Calculations on the reactant complex of the gas-phase addition Mo((CH3)3CN)2(N(CH3)2)2 + CH3OH → Mo((CH3)3CNH)((CH3)3CN)(N(CH3)2)2(CH3O) (calculated as a singlet) with PBE0-D3(BJ)//ωB97X-D3(BJ) (remark: not checked against measurements) yield an enthalpy at 298 K relative to the separated reactants of -29.1 kJ/mol.
With PBE0-D3(BJ)//ωB97X-D3(BJ), we obtain for an intermediate of the gas-phase ligand exchange Sc(Me-amd)Cp2 + AlCl3 → ScCp2Cl + Al(Me-amd)Cl2 (singlet, with both the old and the new bonds; Me-amd: N,N'-dimethylacetamidinate) (remark: not checked against measurements) an enthalpy at 298 K relative to the separated reactants of -179.2 kJ/mol.
With ωB97M-V//ωB97X-D3(BJ), we obtain for the Sn(N(CH3)2)4·N2H4 reactant complex preceding gas-phase protolysis to Sn(N(CH3)2)3(NH2NH) + HN(CH3)2 (calculated as a singlet) (remark: not checked against measurements) an enthalpy at 298 K relative to the separated reactants of -29.8 kJ/mol.
With PW6B95-D3(BJ)//ωB97X-D3(BJ), we obtain for the initial complex formed between NbF2I3 and HI in the gas phase before protolytic cleavage to NbFI4 and HF (calculated as a singlet) (remark: not checked against measurements) an enthalpy at 298 K relative to the separated reactants of -13.3 kJ/mol.
Calculations on the post-reaction complex of the ligand exchange NbCl5 + In(CH3)3 → Nb(CH3)Cl4 + In(CH3)2Cl in the gas phase (calculated as a singlet) with r2SCAN-D4//ωB97X-D3(BJ) (remark: not checked against measurements) yield an enthalpy at 298 K relative to the separated reactants of -106.2 kJ/mol.
With ωB97M-V//ωB97X-D3(BJ), we obtain for the reactant complex of the gas-phase reaction Hf(N(CH3)2)3Cp + cyclo[NHSiH2NHSiH2] → Hf(NHSiH2NHSiH2(cyclo[CHCHCHCHCH]))(N(CH3)2)3 (singlet; second reactant: a molecular model of a silazane ring of two Si; surface modeled: silicon nitride) (remark: not checked against measurements; a structure keeps a stray imaginary mode) an enthalpy at 298 K relative to the separated reactants of -52.2 kJ/mol.